DFT results

## Ti2CP2 (R-3m), interstitial He
DFT-r2SCAN results
binding energy of an extra helium atom to the host lattice: -2.51 eV
effective volume of one added helium atom: 7.8 Å³
change in total magnetic moment of the cell on adding one He atom: 0.00 Bohr magnetons